crystal & case & functional & r_H–N (bond formed during the reaction) [Å] & Mayer bond order of the H–N bond formed in the reaction \\
\hline
reactant complex of the gas-phase protolysis Sc(Me-amd)3 + N2H4 → Sc(Me-amd)2(NH2NH) + HMe-amd & singlet; HMe-amd: N,N'-dimethylacetamidine, Me-amd: N,N'-dimethylacetamidinate & ωB97X-D3(BJ) & 2.12 & 0.00 \\
product complex of the gas-phase silylation Co(Me-amd)2 + SiH4 → Co(Me-amd)(SiH3) + HMe-amd & quartet; HMe-amd: N,N'-dimethylacetamidine, Me-amd: N,N'-dimethylacetamidinate & ωB97X-D3(BJ) & 1.01 & 0.91 \\